We ran transition-state theory with Eckart tunneling on ωB97M-V//ωB97X-D3(BJ) on the gas-phase reaction HF + Si(OCH3)(OSiH3)3 → CH3OH + SiF(OSiH3)3 (second reactant: a molecular model of a methoxy group; surface modeled: silica) (remark: not checked against measurements) and found that its common logarithm of the high-pressure limiting rate coefficient in cm³ molecule⁻¹ s⁻¹ at 100 °C is -22.0, its common logarithm of the high-pressure limiting rate coefficient in cm³ molecule⁻¹ s⁻¹ at 200 °C is -20.4, its common logarithm of the high-pressure limiting rate coefficient in cm³ molecule⁻¹ s⁻¹ at 300 °C is -19.3 and its common logarithm of the high-pressure limiting rate coefficient in cm³ molecule⁻¹ s⁻¹ at 400 °C is -18.5.

When a single fluorine solute atom on a substitutional site 0.7 Å below the (10-10) surface of ruthenium (F displaced from the lattice site after relaxation) is calculated with BEEF-vdW on rescaled rev-vdW-DF2 geometries (remark: the same calculation in rev-vdW-DF2 missed its lab check on pure metals; metastable, as the impurity lies lower away from the site), the E_sub (F from HF(g) − ½H2(g), Ru to Ru(s)) is 0.94 eV and the energy of segregation from the corresponding site 4.6 Å deep to this site (negative if favorable) is -3.38 eV.

We ran optB88-vdW//rev-vdW-DF2 on the elementary step CH2CNCH* + * → CH2CNC* + H* on Ir(111) (remark: the same calculation in rev-vdW-DF2 missed its lab check) and found that its intrinsic activation energy of the surface step, from the adsorbed reactant is 0.81 eV.

When tetragonal (P42/nmc) HfO2 with Sc on 6.25% of the cation sites and compensating vacancies on 1.56% of the O sites (clamped to the polar phase's (001) plane at -2% biaxial strain, in its own lowest orientation, one quasi-random Hf30Sc2O63 cell) is calculated with DFT (LDA) (remark: not checked against measurements), the mean high-frequency relative permittivity is 5.22.

When the band of the bend of OH bonded to two Zr (the 4th highest in wavenumber of 4 such; one mode per cell) at the reacting site after the step O-H* + MoO2Cl2 → O-MoO2Cl* + HCl on hydroxylated m-ZrO2(-111) with 4.5 bridging OH/nm² (1.3 nm² per periodic cell) is calculated with DFT-PBEsol (remark: such values missed their lab check in r2SCAN+rVV10; the product may have lower forms), the harmonic frequency ω is 592 1/cm.

We ran scalar-relativistic r2SCAN on the potassium–hafnium neutral-atom pair in isolation (lowest state found, referenced to the free atoms) (remark: not checked against measurements) and found that its V(r = 0.7 Å) is 584.6 eV, its V(r = 0.8 Å) is 355.9 eV and its V(r = 0.9 Å) is 221.5 eV.

We ran DFT (r2SCAN) on an osmium-for-gallium substitution (OsGa) in monoclinic IGZO (InGaZnO4) (P2/m) (cation-ordered structure, total magnetic moment 2 μB for q = +3 and 1 μB for q = +2) (remark: the carrier changes its orbital on the way; such barriers missed their lab check, and real ones can be far lower) and found that its Marcus barrier for electron capture in charge state +3 is 0.10 eV, its classical h⁺ capture barrier (CCD curve crossing, q_initial = +2) is 0.06 eV and its hole capture barrier from Marcus theory (initial charge state +2) is 0.06 eV.

When an O atom (bonded to 3 In; to 4 In without the defect; 1.53 Å from the defect) at interstitial H (charge +1; as a hydroxyl; nearest metals Zn at 2.3 Å, Zn at 2.3 Å, Zn at 2.5 Å, In at 2.6 Å and In at 2.7 Å) in a-In–Ga–Zn–O with cation ratio In:Ga:Zn = 3:1:2 is calculated with DFT (r2SCAN) (remark: not checked against measurements; a learned potential made the glass; without the cell's charged background, about 0.2 eV higher per unit of positive charge; with the core hole its sign may differ), the initial-state O 1s core-level binding energy shift relative to the O average in the defect-free film is -0.16 eV and the O 1s binding energy shift in the initial-state approximation, relative to the same atom without the defect is 0.06 eV.

When the etch step HF(g) → F (on 1 Zn) + H (on 1 O) (HF splitting its H-F bond, starting over Zn and O) on clean (10-10) face of ZnO in the wurtzite structure (A_cell = 1.34 nm²) is calculated with r2SCAN+rVV10, the zero-point vibrational energy (ZPVE) contribution to the reaction energy from isolated reactants to product is 0.08 eV.

When an O vacancy near the interface of amorphous HfO2 on amorphous Al2O3 (0.1 Å into the amorphous Al2O3 from interface 1, total charge 0, reaction: the O vacancy + H2 → 2 H on its cations) is calculated with HISS (remark: one path at one site in one model; not checked against measurements), the reaction energy (negative = exothermic) is -1.39 eV.

When the gas-phase reaction Bi(OMe)3 + H2O → Bi(OH)(OMe)2 + MeOH is calculated with r2SCAN-D4//PBE0-D3(BJ) (remark: not checked against measurements; the barrier from the reactants' complex may be much higher), the HTS − ΣH(separated reactants) at 298 K, one step is 1.1 kJ/mol.

When the gas-phase reaction TeHBr → TeH + Br is calculated with ωB97M(2)//PBE0-D3(BJ) (remark: spin-orbit coupling is treated only roughly), the bond dissociation enthalpy at 298 K is 200.9 kJ/mol.

We ran HSE06-D3(BJ)//r2SCAN+rVV10 on the ligand transfer F* + SiCl2(CH3)2 → Cl* + SiFCl(CH3)2, which hands Cl to a top Al atom (originally bonded to 5 F) on α-AlF3(01-12) at the pentacoordinated surface site (1.92 nm² slab cell) (remark: not checked against measurements; the ligand ends on another atom) and found that its net reaction energy including product desorption, relative to the separated reactants is -0.12 eV and its desorption energy (E_des) of the gas-phase product is 0.92 eV.

We ran hybrid DFT (HSE06) on F on O's site next to interstitial H in alpha-quartz SiO2 (P3221) (charge +1, spin 1/2, about C1 symmetry, nucleus: O with 2 Si at 1.61 to 1.62 Å, 2.48 Å from the atom with the most spin) (remark: this charge is never the stable one) and found that its smallest-magnitude principal value of the ¹⁷O hyperfine tensor is -10.8 MHz, its ¹⁷O principal hyperfine coupling constant (middle by magnitude) is -10.9 MHz, its ¹⁷O A-tensor eigenvalue of largest magnitude is -19.0 MHz and its core contribution to the ¹⁷O Fermi contact term is 1.73 MHz.

We ran DFT-PBEsol on the band of the bend of SiH bonded to three Ge (one mode per cell) on H:Si0.5Ge0.5(100)-2×1 with both atoms of every dimer singly H-terminated (1.2 nm² per periodic cell) (remark: one random arrangement of the alloy) and found that its harmonic frequency ω is 571 1/cm.

When the aqueous equilibrium [TaO(OH)3(H2O)2] + C3H7NO2 ⇌ [Ta(C3H7NO2)(OH)5] + H2O (ligand, in any protonation state: β-alaninate) is calculated with ωB97M-V/C-PCM//B3LYP-D4 with no outer waters (remark: not checked against measurements, and ωB97M-V/SMD's mean absolute error on binding constants is 8.1 log units), the log Keq at 25 °C is 9.1.

When HCl(ads) → Cl(ads) + H(ads) on Mo(110) at 10.7 nm⁻² O precoverage (slab cell with a surface area of 1.12 nm²) is calculated with optB88-vdW//rev-vdW-DF2 (remark: the same calculation in rev-vdW-DF2 missed its lab check on clean surfaces' barriers; the layer has a lower arrangement that the search missed; any barrier to entering the layer is left out; the saddle is mainly another motion than the bond's breaking), the transition-state level on the energy profile, with the gas-phase reactant as zero is -0.19 eV.

When a carbon–hydrogen defect pair (C_Si–H_i) in silicon (Si) (charge 0, C3v symmetry, local vibrational mode: the 2nd highest of 4, a bend or wag of H across its bond to C, 2-fold degenerate) is calculated with RPBE at r2SCAN's lattice, the ω_harm (64-site cell, 1 k-point) is 923 1/cm.

When the reaction RuCpEt(CO)2 → Ru(C5H5)Et(CO)* + CO (RuCpEt(CO)2 = dicarbonyl(cyclopentadienyl)(ethyl)ruthenium) on amorphous Al2O3 with 7.2 OH per 100 Å² of surface (1.11 nm² supercell, gas pressure 10 Pa) is calculated with transition-state theory on HSE06-D3(BJ)//r2SCAN+rVV10 (remark: r2SCAN+rVV10 missed its lab check on sticking probabilities; includes a surface proton's move; one patch of a glass that a learned potential made; the slab has a lower form; with estimated vibrations), the log10[k(250 °C)/s⁻¹] for the adsorbed precursor state reacting is -7.6.

When Cu on N's site in free-standing monolayer h-BN is calculated with dielectric-dependent range-separated hybrid r2SCAN, the stable charge state at midgap Fermi level is 0.00 e, the highest thermodynamically stable charge state is 2 e and the most negative stable charge state is -1 e.

When a surface Co atom (bonded to 9 Co, and to C of the adsorbate; 0.1 Å above the adsorbate-free surface's top heavy atom; one of 5 alike) beside the adsorbed product of the step Ru(dmbd)(CO)3 → Ru(dmbd)(CO)2* + CO* (dmbd = 2,3-dimethylbutadiene) on bare Co(0001) surface (surface coverage 1.19 nm⁻²) is calculated with PBEsol ΔSCF on r2SCAN+rVV10 geometries (remark: its lab check passed, but had no case like this; its calibration, in a metal, may not carry over; the product may have lower forms; about the mean of a spin-split line), the Co 2p3/2 core-electron binding energy (CEBE) from EF on a scale anchored to one measured line is 778.23 eV.

We ran ωB97M-V/C-PCM//B3LYP-D4 on the aqueous cleavage of the Si-N bond of Si(NHSiH3)2(OH)-NHSiH3 (a cluster model of silicon nitride) by OH⁻ with N(CH3)4⁺ (3 further explicit waters, etchant at 1 mol/L, its parts already together, an alternative to the lowest path found, associative path) (remark: this method missed its lab check; ωB97M-V's Si-N barriers are far below those from measured etch rates) and found that its maximum Gibbs energy rise from the reactants or any minimum to a later transition state at 25 °C is 65.3 kJ/mol.

When an O atom (of a hydroxyl; neighbours Ga at 1.89 Å (which has 4 O), Zn at 2.10 Å (4 O); H at 0.970 Å; 0.97 Å from the defect) at interstitial H (charge +1; as a hydroxyl; nearest metals Ga at 2.3 Å, Zn at 2.4 Å, Ga at 3.3 Å, Zn at 3.3 Å and Zn at 3.4 Å) in a-In–Ga–Zn–O with cation ratio In:Ga:Zn = 1:3:2 is calculated with DFT (r2SCAN) (remark: such values missed their lab check; a learned potential made the glass; the sign means little, as η is near 1), the ¹⁷O quadrupole coupling C_Q (eQV_zz/h) is 6.88 MHz and the electric field gradient asymmetry parameter is 0.95.

When an O atom (bonded to 1 In, 1 Ga and 1 Zn; 2.00 Å from the defect) at interstitial H (charge -1; as a hydroxyl; nearest metals Ga at 2.4 Å, Zn at 2.7 Å, Ga at 2.8 Å, Zn at 2.8 Å and Zn at 3.0 Å) in amorphous In-Ga-Zn oxide (In:Ga:Zn = 3:1:1) is calculated with LAK on r2SCAN geometries (remark: such values missed their lab check; a learned potential made the glass; it may ionize in a larger cell; metals trap two of the electrons, and in HSE06 such forms are almost never as stable as charge +1; includes a lasting rearrangement of the glass), the ¹⁷O quadrupole coupling C_Q (eQV_zz/h) is 3.68 MHz.

We ran r2SCAN molecular dynamics on one impact of a neutral 6.8 eV Xe atom on pristine Pt(111) (incident axis tilted 45° from the surface normal, two top-layer Pt atoms 0.44 and 1.89 Å off axis, slab T = 0 K, depth from the top host atom (+ below, − above)) (remark: one trajectory, not a mean) and found that its slab kinetic energy at 1.3 fs is 0.00 eV, its slab kinetic energy at 24 fs is 0.00 eV, its slab kinetic energy at 44.4 fs is 0.00 eV, its slab kinetic energy at 64.8 fs is 0.00 eV, its slab kinetic energy at 85.8 fs is 0.02 eV and its slab kinetic energy at 108.8 fs is 0.27 eV.

We ran PBE0-D3(BJ) on the gas-phase reaction PbBr → Pb + Br (remark: spin-orbit coupling is treated only roughly) and found that its length of the Pb-Br bond to the dissociating ligand before dissociation is 2.600 Å, its sum of Wiberg-Mayer bond orders to the leaving ligand is 1.06, its relaxed force constant of the bond that breaks is 152 N/m, its q_Bader(leaving ligand) in the reactant is -0.54 e and its electronic dissociation energy to unrelaxed fragments is 336 kJ/mol.

When an O atom (bonded to 2 In and 1 Ga; 3.85 Å from the defect) at an O vacancy holding one H (charge -1; as H on metal; the missing O was bonded to 1 In, 1 Ga and 1 Zn; nearest metals In at 2.2 Å, In at 2.6 Å, Ga at 3.3 Å, Zn at 3.6 Å and Ga at 3.8 Å) in a-In–Ga–Zn–O with cation ratio In:Ga:Zn = 2:1:1 is calculated with HSE06 on r2SCAN geometries (remark: such values missed their lab check; a learned potential made the glass; it may ionize in a larger cell; metals trap two of the electrons, and in HSE06 such forms are almost never as stable as charge +1; includes a lasting rearrangement of the glass), the ¹⁷O quadrupole coupling C_Q (eQV_zz/h) is 5.04 MHz.

We ran transition-state theory with Eckart tunneling on r2SCAN-D4//ωB97X-D3(BJ) on the gas-phase reaction CH3CH2SH + Si(NH2)4 → NH3 + Si(NH2)3(SCH2CH3) (second reactant: a molecular model of an amino group; surface modeled: silicon nitride) (remark: not checked against measurements; part of the path wasn't followed, so the barrier may be higher) and found that its common logarithm of the high-pressure limiting rate coefficient in cm³ molecule⁻¹ s⁻¹ at 100 °C is -25.2, its common logarithm of the high-pressure limiting rate coefficient in cm³ molecule⁻¹ s⁻¹ at 200 °C is -23.0, its common logarithm of the high-pressure limiting rate coefficient in cm³ molecule⁻¹ s⁻¹ at 300 °C is -21.6 and its common logarithm of the high-pressure limiting rate coefficient in cm³ molecule⁻¹ s⁻¹ at 400 °C is -20.6.

We ran DFT-PBEsol on perovskite SrTiO3:Zr (1 Zr_Ti per 4 f.u.) (film orientation: (111), biaxial strain: +2%, SG: P1) (remark: not checked against measurements; for one orientation of the dopants) and found that its E(strained) − E(stress-free) is 43.2 meV per formula unit and its avg. in-plane stress (tensile +, compressive −) is 5.5 GPa.

When cubic CuAu3 (Pm-3m) is calculated with RPBE + Boltzmann transport with electron-phonon scattering (remark: the same calculation in r2SCAN missed its lab check on Hall coefficients for a constant mean free path), the ordinary RH at 295 K (low-field limit, negative if electron-like) is -0.553 ×10⁻¹⁰ m³/C and the phonon-limited μH(295 K) is 11 cm² V⁻¹ s⁻¹.

We ran a mean-field microkinetic model on RPBE//rev-vdW-DF2 (worse than guessing on published processes) on thermal ALD of TiSi2 on Si-terminated C54-TiSi2(111) from Ti(CH3CH(CH3)O)4, then Si2H6 (doses: 10 Pa for 2 s then 100 Pa for 10 s, with 5 s purges) (remark: this model missed its lab check; the model has no sink for the precursor's carbon, so any that stays limits growth; saturation is unsure, as dense layers rebuild the surface; no growth of TiSi2; that may be false, as this functional puts deposition too far uphill) and found that its net areal density of Si atoms added per cycle at 100 °C is 0.00 atoms/nm², its net areal density of Ti atoms added per cycle at 100 °C is 0.00 atoms/nm², its net areal density of Si atoms added per cycle at 200 °C is 0.00 atoms/nm², its net areal density of Ti atoms added per cycle at 200 °C is 0.00 atoms/nm², its net areal density of Si atoms added per cycle at 300 °C is 0.00 atoms/nm² and its net areal density of Ti atoms added per cycle at 300 °C is 0.00 atoms/nm².

When the aqueous cleavage of the Si-N bond of Si(NHSiH3)F2-NHSiH3 (a cluster model of silicon nitride) by OH⁻ (3 further explicit waters, etchant at 1 mol/L, associative path) is calculated with PBE0-D3(BJ)/SMD//B3LYP-D4 (remark: this method missed its lab check), the G_rel of the reactant complex (RC) at 25 °C, with the infinitely separated reactants set to zero is 28.6 kJ/mol, the ΔG‡(TS1) vs. separated reactants (Si–O formation + H transfer, 25 °C) is 46.7 kJ/mol, the Gibbs free energy of the first intermediate (adduct) relative to the separated reactants at 25 °C is -40.0 kJ/mol, the Gibbs free energy of the second transition state (H transfer) relative to the separated reactants at 25 °C is 5.5 kJ/mol, the ΔG(IM2) relative to isolated reactants (adduct, T = 25 °C) is 4.4 kJ/mol and the Gibbs free energy of the product complex relative to the separated reactants at 25 °C is -60.7 kJ/mol.